r2SCAN+U run on FeF4 [Fdd2] finished: density ρ = 3.64 g/cc
GGA-PBE run on Ho3Ta2B10 [C2/m] finished: density ρ = 10.14 g/cc, density of states at the Fermi level = 0.12 per eV per atom
GGA-PBE run on Zr5GaSb2 [I4/mcm, tetragonal] finished: total magnetic moment per atom = 0.00 μ_B/atom
r²SCAN run on YAcO2Cl2 [Pmc2_1, orthorhombic] finished: energy relative to competing phases = 24 meV per atom
HSE run on IrTeBr [C2/m, monoclinic] finished: theoretical band gap = 1.52 eV
HSE run on TlAgI2 [I4/mcm, tetragonal] finished: theoretical minimum direct band gap = 2.02 eV
GGA-PBE run on Ba3Ti3O6(BO3)2 [P-62m, hexagonal] finished: enthalpy of formation = -2.94 eV atom⁻¹
r²SCAN run on Ca2MgTeO6 [P2_1/c, monoclinic] finished: enthalpy of formation = -2.55 eV atom⁻¹
GGA-PBE run on PrMn2SiC [Cmcm] finished: modulus of elasticity in shear = 82.3 GPa, Young's modulus of elasticity = 206 GPa
GGA-PBE run on KTbSe2 [R-3m, rhombohedral] finished: density ρ = 4.97 g/cc, energy relative to competing phases = -168 meV per atom
GGA-PBE run on Hf3Co4Si4 [Immm, orthorhombic] finished: average volume per atom = 13.9 A^3/atom
r²SCAN run on EuB2O3F2 [Pnc2, orthorhombic] finished: average volume per atom = 9.7 A^3/atom